Simulation summary

1. Y2InN (yttrium indium nitride) (space group No. 63): r2SCAN meta-GGA mean atomic volume 21 Å³/atom